Calculations on Ti on Hf's site in HfO2 (space group Pca21) (charge +2, spin 1, about C1 symmetry, nucleus: O with 2 Hf at 2.17 to 2.28 Å, 1 Ti at 2.25 Å and 1 O at 2.49 Å, with the most spin) with HSE06 (remark: a lower, rearranged state exists; the electron may be partly the host's own) yield a ¹⁷O principal hyperfine coupling constant (smallest in magnitude) of 38.0 MHz, a ¹⁷O HFC principal value A_ii (second largest in magnitude) of 39.9 MHz, a ¹⁷O A-tensor eigenvalue of largest magnitude of -150 MHz and a core contribution to the ¹⁷O Fermi contact term of 54.4 MHz.